First-principles data

[DFT-r2SCAN] tetragonal Be11C4N2 [P-4m2]: crystallographic density D_x = 2.53 g/cm³, energy relative to competing phases = 61 meV/atom, cohesive energy per atom = 5.31 eV/atom
[DFT-r2SCAN] AlVO4 [P-1]: formation energy = -2.87 eV/atom
[DFT-PBE] tetragonal IrMn2Rh [P4/mmm]: crystallographic density D_x = 12.60 g/cm³, energy relative to competing phases = 5 meV/atom, cohesive energy per atom = 5.50 eV/atom, DOS at E_F = 0.53 per eV per atom
[DFT-r2SCAN] PdS [P42/mmc]: formation energy = -0.46 eV/atom [experiment: PdS (P42/m): formation enthalpy = -0.389 eV/atom]
[DFT-PBE] cubic RaS [Fm-3m]: net spin moment = 0.00 μ_B/atom
[DFT-PBE] cubic LiMgPdSb [F-43m]: formation energy = -0.47 eV/atom
[DFT-PBE] orthorhombic CoIr4Ta [Amm2]: crystallographic density D_x = 19.32 g/cm³, energy relative to competing phases = 171 meV/atom, cohesive energy per atom = 7.37 eV/atom, DOS at E_F = 1.18 per eV per atom
[DFT-HSE06] monoclinic As4BrNaO6 [C2/m]: theoretical band-gap energy = 4.34 eV